r2SCAN+rVV10 run on NiSb (10-10)/ZrS₂ (0001) stack (remark: this method failed a lab check: work of separation) finished: interface separation energy = 0.307 J/m²
r2SCAN+rVV10 run on NiAl (110) on top of ZrO2-terminated cubic perovskite-type BaZrO₃ (001) (remark: this method failed a lab check: a work of adhesion's change between two substrates) finished: work of interfacial separation per unit area = 1.30 J/m², interfacial work of adhesion (bounded above by 2γ of the metal) = 1.30 J/m², contact angle (CA) = 110 °
r2SCAN+rVV10 run on LiZnP (110)/BaSnO₃ (100) stack, coincidence cell 2 finished: interface separation energy = 1.27 J/m², shortest nearest-neighbor distance across the interface = 1.99 Å, potential step due to the interface dipole = 0.385 eV
r2SCAN+rVV10 run on InGaP₂ (100) [zincblende (110)]/Ge (110) stack finished: interface separation energy = 2.22 J/m², shortest nearest-neighbor distance across the interface = 2.35 Å, potential step due to the interface dipole = 0.0787 eV
r2SCAN+rVV10 run on BaGeO₃ (001)/TiO₂ (101) (I4₁/amd) stack finished: interface separation energy = 0.804 J/m², shortest nearest-neighbor distance across the interface = 1.93 Å, potential step due to the interface dipole = -1.84 eV
r2SCAN+rVV10 run on SrTl (111)/Au (111) stack finished: interface separation energy = 1.97 J/m², shortest nearest-neighbor distance across the interface = 2.83 Å, contact potential difference Φ(film) − Φ(substrate) = -1.67 eV
r2SCAN+rVV10 run on Fm-3m Al(111) on P63/m Si3N4(0001) (remark: this method failed a lab check: work of separation) finished: interface separation energy = 2.62 J/m²
r2SCAN+rVV10 run on bilayer of ZnC₄H₂O₄(H₂O)₂ finished: separation work = 0.613 J/m², interlayer shear force constant per unit area = 52.9 GPa/nm, vertical gap between the layers' outermost atomic centres = 0.702 Å